Simulation summary

## CeCoAs in F-43m, cubic
GGA-PBE results
E_f: -0.78 eV/atom

## magnesium fluoride in Fd-3m, cubic
r2SCAN meta-GGA results
E_f: -3.60 eV/atom
measured: MgF2 (P42/mnm): formation enthalpy -263.8 kcal/mol (298 K)

## monoclinic lithium indium chloride in C2/m, monoclinic
r²SCAN+rVV10 results
E_f: -1.84 eV/atom

## B19 MoPt
r²SCAN+D4 results
E_f: -0.36 eV/atom

## NiCo2FeSe4 in I-4
r2SCAN meta-GGA results
E_f: -0.28 eV/atom

## rubidium oxide in P-6, hexagonal
r2SCAN meta-GGA results
E_f: -1.03 eV/atom
measured: Rb2O (antifluorite, Fm-3m): formation enthalpy -330 kJ/mol (298 K)

## AuRh(CN)2 in Cmmm, orthorhombic
r2SCAN meta-GGA results
E_f: 0.53 eV/atom

## LiY2CuGe2 in P-6m2, hexagonal
r2SCAN meta-GGA results
E_f: -0.77 eV/atom